DFT results

DFT-PBEsol predicts that ordered LiInSe0.5S1.5 (#5) has a lowest optical phonon at the zone centre (negative if imaginary) of 74.23 cm⁻¹, a mean electronic relative permittivity of 5.383 and a long-wavelength refractive index (mean over directions) of 2.320. DFT-PBE predicts that CsSn4As3 (P4/mmm) has a volume of 34 Å³/atom. PBE+D3 gives Ga3AlP4 (Amm2) (remark: doubtful: the cell isn't fully relaxed) a mean electron effective mass of 0.25 m_e. DFT (r2SCAN) predicts that Sn2NiK2O6 (#20) has a net magnetic moment of 0.2 μB/atom. hybrid DFT (HSE06) predicts that cubic PbCsBr3 (#221) (+2% biaxial (111) strain at constant perpendicular cell length) has a calculated smallest direct gap of 2.429 eV. DFT-PBEsol predicts that CoPtSi (#6) has a net magnetic moment of 0.2 μB/atom. DFT-PBE predicts that AgLiClBr (#123) (ε_biax = -2.4% in the (100) plane) has a lattice constant c of 5.472 Å, a density of 4.445 g/cm³, a mean distance to the nearest neighbour of 2.736 Å, a shortest distance from Li to its first shell of neighbours of 2.736 Å, a longest distance from Li to its first shell of neighbours of 2.805 Å and a strain normal to the (100) plane of 2.889 %. DFT (LDA) gives Na2O (#62) (uniaxial strain ∥ [100]: +2%) (remark: doubtful: it includes the strain energy of another functional's geometry) an energy relative to the unstrained cell of 5.838 meV/atom.